Simulation summary

With r2SCAN with a full core hole, we obtain for an O atom (neighbours Zn at 1.90 Å (which has 3 O), In at 2.10 Å (5 O), In at 2.10 Å (6 O)) in low-density non-crystalline InGaZnO$_{4}$ (mass density 4.75 g/cm³) (quenched sample no. 6, free of defects, convolved with a 1 eV broadening function, energies calibrated on the observed peak of ZnO) (remark: such values missed their lab check; a learned potential made the glass) an E$_{onset}$ (O K-edge, σ = 0.25 Mb) of 531.51 eV, a centre of gravity of the oxygen K-edge X-ray absorption spectrum over 528–548 eV of 538.36 eV, an O K-edge XANES peak energy (peak 1 of 4) of 533.0 eV, an O K-edge absorption peak energy (2nd of 4 peaks) of 536.5 eV, an energy of the 3rd of 4 peaks in the O K-edge XAS spectrum of 539.5 eV and an oxygen K-edge absorption peak energy (4th of 4 peaks) of 543.7 eV. With LAK with a full core hole on r2SCAN geometries, we obtain for an O atom (neighbours Zn at 1.99 Å (which has 4 O), Zn at 2.00 Å (4 O), Zn at 2.06 Å (4 O), In at 2.20 Å (4 O); 2.74 Å from the defect) at an O vacancy (charge +2; the missing O was bonded to 1 In and 3 Zn; nearest metals Zn at 2.3 Å, Zn at 2.3 Å, Zn at 2.5 Å, In at 2.5 Å and Zn at 3.1 Å) in amorphous In-Zn oxide (In:Zn = 1:3) (1 eV broadening, energy scale calibrated to ZnO's measured peak) (remark: such values missed their lab check; a learned potential made the glass; includes a lasting rearrangement of the glass) an E$_{onset}$ (O K-edge, σ = 0.25 Mb) of 531.44 eV, a centre of gravity of the oxygen K-edge X-ray absorption spectrum over 528–548 eV of 538.38 eV, an O K-edge XANES peak energy (peak 1 of 3) of 533.0 eV, an O K-edge absorption peak energy (2nd of 3 peaks) of 536.6 eV and an energy of the 3rd of 3 peaks in the O K-edge XAS spectrum of 541.3 eV. Calculations on an O atom (neighbours Ga at 1.98 Å (which has 5 O), In at 2.13 Å (5 O), Ga at 2.14 Å (6 O), In at 2.22 Å (6 O)) in amorphous ternary oxide containing indium and gallium in a mole ratio of 1 to 2 (quenched sample no. 2, free of defects, convolved with a 1 eV broadening function, energies calibrated on the observed peak of ZnO) with LAK with a full core hole on r2SCAN geometries (remark: such values missed their lab check; a learned potential made the glass) yield an E$_{onset}$ (O K-edge, σ = 0.25 Mb) of 532.00 eV, a centre of gravity of the oxygen K-edge X-ray absorption spectrum over 528–548 eV of 538.45 eV, an O K-edge XANES peak energy (peak 1 of 3) of 533.7 eV, an O K-edge absorption peak energy (2nd of 3 peaks) of 535.3 eV and an energy of the 3rd of 3 peaks in the O K-edge XAS spectrum of 537.9 eV. With r2SCAN with half a core hole, we obtain for an O atom (neighbours In at 2.06 Å (which has 5 O), In at 2.07 Å (5 O), In at 2.15 Å (6 O)) in non-crystalline In–Ga–Zn oxide with [In]:[Ga]:[Zn] = 3:2:1 (quenched sample no. 8, free of defects, convolved with a 1 eV broadening function, energies calibrated on the observed peak of ZnO) (remark: such values missed their lab check; a learned potential made the glass) an E$_{onset}$ (O K-edge, σ = 0.25 Mb) of 531.06 eV, a centre of gravity of the oxygen K-edge X-ray absorption spectrum over 528–548 eV of 538.34 eV, an O K-edge XANES peak energy (peak 1 of 3) of 533.0 eV, an O K-edge absorption peak energy (2nd of 3 peaks) of 535.1 eV and an energy of the 3rd of 3 peaks in the O K-edge XAS spectrum of 540.4 eV.